First-principles data

α-cristobalite SiO2(101) with 4.9 single silanols per nm², reaction O-H* + [Cu(iPr-amd)]2 → O-Cu2(iPr-amd)* + HiPr-amd (first ligand exchange; iPr-amd = N,N'-diisopropylacetamidinato), 1.63 nm² cell by r2SCAN+rVV10 => highest occupied level of the slab (before the step, relative to vacuum) -8.31 eV, lowest unoccupied level of the slab (before the step, relative to vacuum) -1.60 eV, change in the cell's outward dipole (at the transition state, from the surface before the step) 1.10 e Å